{"formula": "2H-molybdenum(IV) telluride", "case": "rhodium replacing molybdenum (Rh(Mo))", "xc": "DFT-HSE06", "shortest Rh–Te separation, defect charge +1 [Å]": 2.58, "Rh dopant offset from the lattice site at q = +1 [Å]": 0.33, "shortest Rh–Te separation, defect charge 0 [Å]": 2.59, "Rh dopant offset from the lattice site at q = 0 [Å]": 0.33, "shortest Rh–Te separation, defect charge -1 [Å]": 2.61, "Rh dopant offset from the lattice site at q = -1 [Å]": 0.31}